Crystal & System & Method & Al-Cl distance (bond that the reaction forms) [Å] & Al-Cl Mayer bond order (bond that the reaction forms) \\
\hline
product complex for the gas-phase ligand-exchange reaction IrCl(CO)$_3$ + AlH$_3$ → IrH(CO)$_3$ + AlH$_2$Cl & singlet spin state & ωB97X-D3(BJ) & 2.10 & 1.16 \\
pre-reaction complex of the gas-phase ligand exchange VOCl$_3$ + AlH$_3$ → VH(O)Cl$_2$ + AlH$_2$Cl & singlet spin state & ωB97X-D3(BJ) & 3.57 & 0.00 \\